formula; system; method; remark; core-level C 1s binding-energy shift (relative to C bonded to 3 H and C in gaseous Hf(NEt2)4) [eV]; initial-state part of the C 1s shift (relative to C bonded to 3 H and C in gaseous Hf(NEt2)4) [eV]; final-state (screening) part of the C 1s shift (relative to C bonded to 3 H and C in gaseous Hf(NEt2)4) [eV]
silanol-terminated SiO2 (α-cristobalite, (101) face) with 4.9 single ≡Si–OH sites per nm²; "C atom (in C12H30HfN3; bonded to 3 H and C; one of 6 alike) of the adsorbed product of the step O-H* + Hf(NEt2)4 → O-Hf(NEt2)3* + HNEt2, areal coverage of 0.61 per square nanometer"; r2SCAN ΔSCF on r2SCAN+rVV10 geometries; "not checked against measurements; the product may have lower forms"; -0.15; 0.43; -0.58